Simulation summary

* substitutional W on the Ru site at the Σ7(321)[-111] symmetric tilt grain boundary in CsCl-type RuAl, 3.0 solute atoms per nm²: DFT (r2SCAN) (remark: the solute changed the boundary's structure) shortest W-Ru distance 2.46 Å, shortest W-Al distance 2.71 Å, Bader charge of the W solute -0.04 e, expansion normal to the boundary, relative to the clean one 0.24 Å
* clean Cu(100) surface, In atom (in CH3In; bonded to C, and to 4 Cu of the surface) of reacted InMe3 (split into CH3In (on Cu) and 2 × CH3 (on Cu)), coverage 0.99 per nm²: PBEsol ΔSCF on r2SCAN+rVV10 geometries (remark: not checked against measurements; other products may be lower) core-level In 3d5/2 binding-energy shift (relative to In bonded to 3 C in gaseous InMe3, after adding the adsorbate-free surface's work function) -1.67 eV
* the reaction SiH2OCH(CH3)2* → CH3CH(CH3)O* + SiH2* on Si/Ti-terminated C54-TiSi2(131) (axes a < b < c): r2SCAN+rVV10//rev-vdW-DF2 (remark: not checked against measurements) reaction energy (each species adsorbed separately) -0.32 eV
* alpha-Al2O3 (space group R-3c), Zn on Al's site next to a vacancy of Al, charge -2, spin 1, about C1 symmetry, nucleus: O with 3 Al at 1.87 to 1.93 Å, with the most spin: hybrid DFT (HSE06) net p spin on the atom (in its PAW sphere) 0.645 electrons
* wurtzite BeO (space group P63mc, No. 186), complex formed by a F dopant on an O site and an O vacancy, in its lowest form at each charge: DFT (r2SCAN) (remark: not checked against measurements) relaxation volume (charge -1, Fermi level at the valence band top) 4.4 Å³, relaxation volume (charge -1, Fermi level at the conduction band bottom) -3.5 Å³, slope of the formation energy with tensile biaxial strain in the (001) plane (charge -1, Fermi level at the valence band top) 39 meV/%, slope of the formation energy with tensile strain under uniaxial stress along [100] (charge -1, Fermi level at the valence band top, minimum over orientations) 15 meV/%, slope of the formation energy with tensile strain under uniaxial stress along [100] (charge -1, Fermi level at the valence band top, maximum over orientations) 15 meV/%
* beta-Si3N4 (space group P63/m, No. 176), complex formed by a P dopant on a Si site and an O interstitial defect, net spin 0 μB at charge +1 and 1 μB at charge 0, in a metastable form at charge +1: HSE06 + one-dimensional multiphonon theory (remark: it has rearranged away from the named sites; the pair isn't bound at some charges; the carrier changes its orbital on the way; one vibration describes it poorly; such values missed their lab check badly, and real capture can be far faster) direct multiphonon capture cross-section at 300 K (hole capture at charge 0) 1.2e-23 cm², direct multiphonon capture cross-section at 450 K (hole capture at charge 0) 5.9e-21 cm², direct multiphonon capture coefficient at 300 K (hole capture at charge 0) 1.4e-16 cm³/s, activation energy of the capture cross-section near 300 K (hole capture at charge 0) 0.46 eV
* PtF4* → PtF3* + F* step on PtSi(011) with Si termination, axes b < a < c, and 12.7 Pt per nm² preadsorbed, 1.58 nm² cell: r2SCAN+rVV10//rev-vdW-DF2 (remark: the same calculation in rev-vdW-DF2 missed its lab check on clean surfaces' barriers; the surface itself rearranges; the layer rearranges into a lower form than its reference; an adsorbed state may be short-lived; the layer has a lower arrangement that the search missed; counts from the reactant's rearranged layer; the top may be too high, as its layer is in a higher form than the reactant's; the layer is metastable) activation barrier from the adsorbed reactant 0.20 eV
* GaN(0001), with OH on three in four of the top Ga atoms and H2O on the rest, reaction O-H* + Si2Cl6 → O-Si(SiCl3)Cl2* + HCl (first ligand exchange; SiCl3 = trichlorosilyl), 1.05 nm² cell: r2SCAN+rVV10 (remark: the polar slab has an unscreened field) Bader charge of the reacting Si atom at the transition state 2.46 e, Bader charge of the reacting Cl atom at the transition state -0.75 e
* ZrB2 (space group P6/mmm, No. 191), Os interstitial defect: RPBE on r2SCAN geometries (remark: not checked against measurements; may not be converged with the cell's size; it pushes an atom of B off its site) solution energy (against bulk Os) 9.07 eV
* HfN (space group Fm-3m, No. 225), Rh diffusion via vacancies, on N's site, paired with a vacancy of N, rich limits set by the pure elements or spontaneous vacancies, ignoring other compounds: optB86b-vdW on r2SCAN geometries (remark: the same calculation in r2SCAN missed its lab check; diffusion in real samples may be far faster) activation energy of diffusion with equilibrium vacancies (Hf-rich) 3.29 eV, activation energy of diffusion with equilibrium vacancies (N-rich) 4.94 eV
* first transition state in the aqueous cleavage of the Si-Si bond of SiH2(OH)-SiH3 (a cluster model of silicon) by F⁻ with NH4⁺, 3 further explicit waters, etchant at 1 mol/L, its parts already together, associative path; at this point: Si-F forms: ωB97M-V/SMD//B3LYP-D4 Si-Si Wiberg bond order (bond to the leaving group) 0.96, intrinsic atomic orbital charge on the central Si 0.88 e, intrinsic atomic orbital charge on the leaving Si 0.35 e, Si-F Wiberg bond order (forming bond) 0.14
* monoclinic HfO2 (space group P21/c), S on O's site next to interstitial Cu, charge -1, on the O site with 3 Hf at 2.04 to 2.14 Å: DFT (r2SCAN) Bader charge of O (one atom 2.9 Å from the defect's centre) -1.30 e, Bader charge of O (one atom 3.0 Å from the defect's centre) -1.37 e, Bader charge of O (mean over 2 atoms 3.2 Å from the defect's centre) -1.28 e, Bader charge of O (one atom 3.3 Å from the defect's centre) -1.33 e, Bader charge of Hf (one atom 3.5 Å from the defect's centre) 2.59 e, Bader charge of Hf (one atom 3.6 Å from the defect's centre) 2.54 e
* amorphous Ga-Zn-O with Ga:Zn = 2:1, Zn atom (with a share of the trapped electrons; neighbours O at 1.95, 1.96 and 2.04 Å; nearest metal Ga at 2.33 Å; 3.9 Å from the defect) at interstitial H (charge -1; as a hydroxyl; nearest metals Zn at 2.3 Å, Ga at 2.4 Å, Zn at 2.9 Å, Ga at 2.9 Å and Ga at 3.1 Å): HSE06 ΔSCF on r2SCAN geometries (remark: not checked against measurements; a learned potential made the glass; metals trap two of the electrons; includes a lasting rearrangement of the glass; without the cell's charged background, about 0.2 eV higher per unit of positive charge) core-level Zn 2p binding-energy shift (relative to its element's mean in the defect-free film) -0.84 eV
* amorphous In-Ga-O with In:Ga = 1:2, Ga atom (bonded to 5 O at 1.89 to 2.10 Å), defect-free, quenched sample 8: DFT (r2SCAN) (remark: such values missed their lab check; a learned potential made the glass) quadrupole coupling C_Q of ⁷¹Ga 21.9 MHz, field-gradient asymmetry η 0.83
* bare Pt(111) surface, ordered monolayer of the thiol C6H5F9S (R-SH → RS* + ½ H2, R = 1H,1H,2H,2H-perfluorohexyl): optB88-vdW on rev-vdW-DF2 geometries (remark: this kind of calculation missed its lab check) packing density with the lowest energy per molecule (out of 2.5, 3 and 3.75) 2.50 molecules/nm²
* SiH2CH3* ⟶ SiHCH3* + H* on the Si-terminated ZrSi2(021) surface (c < a < b): harmonic transition-state theory on optB88-vdW//rev-vdW-DF2 (remark: the same calculation in rev-vdW-DF2 missed its lab check on barriers) log10 of the forward rate constant in s⁻¹ (200 °C) 7.8, log10 of the forward rate constant in s⁻¹ (300 °C) 8.7, log10 of the forward rate constant in s⁻¹ (400 °C) 9.4, log10 of the backward rate constant in s⁻¹ (300 °C, per site at unit coverages) 7.0